Simulation summary

1. monoclinic Zn₂Sn₂As₃N (#5): r2SCAN bulk modulus 75 GPa
2. La2PdGa7 (P4mm): r2SCAN bulk modulus 82 GPa
3. luzonite-type InGa3P4 (P-43m): r2SCAN bulk modulus 82 GPa
4. tetragonal Cr₂Fe₅SiB₂ (#127): r2SCAN bulk modulus 186 GPa